WC gives PbCdO2 (space group P4/nmm) (remark: doubtful) a harmonic mean of the directional hole effective masses of 0.953 m0.
PBEsol+D3(BJ) gives PbSi2C3 (space group Imm2, orthorhombic) (+0.8% uniaxial strain along [010]) a harmonic mean of the directional hole effective masses of 0.865 m0, an E(ε) − E(0) of 0.846 meV atom⁻¹ and a uniaxial normal stress (compression negative) of 2.764 GPa.